## MoSi2 (I4/mmm, tetragonal), neutral V_Mo, Δμ_Mo = 0 relative to the pure element
DFT (r2SCAN) results
remark: not checked against measurements; vacancy energies converge slowly with the cell's size in this crystal
formation energy E_f: 4.01 eV